{"compound": "HfZr2Ru3", "space_group": "P4/mmm", "system": "[001] axis strained uniaxially by -4.5%", "method": "HSE06", "mean density of states in a window of roughly ±0.2 eV centred on E_F [states/eV per atom]": 0.204, "elastic strain energy [meV atom⁻¹]": 42.85, "σ (uniaxial, tension positive) [GPa]": -18.12}